[r²SCAN] MgZnO2, Pmc2₁ phase, with 6.25% of Mg replaced by W (1.3 × 10^21 cm^-3), ordered alloy host, neutral dopants in a periodic supercell, lattice fixed at undoped r2SCAN values, Cs site, without spin-orbit coupling (remark: not checked against measurements; another form is close in energy, and other methods may prefer it): mean energy of the minority-spin W d level in the conduction band relative to the VBM = 4.96 eV, bottom of the minority-spin tungsten d level in the conduction band above the valence band edge = 4.46 eV, upper edge of the minority-spin W d resonance in the conduction band relative to the VBM = 5.67 eV, occupancy of the minority-spin W d level in the conduction band = 0.0 %, on-site W contribution to the minority-channel W d state in the conduction band = 55 %